First-principles data

Crystal; Symmetry; Method; Bulk modulus K [GPa]
ordered Ga0.25Al0.75P0.25Sb0.75; Amm2, no. 38; PBE; 54
ordered In0.5Al0.125Ga0.375As0.5Sb0.5; R3m, no. 160; PET-MAD-S 1.6 (machine-learned potential); 52
Cd3Hg2STe4; Cm; Stillinger-Weber (force field); 47
Ba4Pt2LiAuAs4; Imm2, no. 44; PET-MAD-S 1.6 (machine-learned potential); 56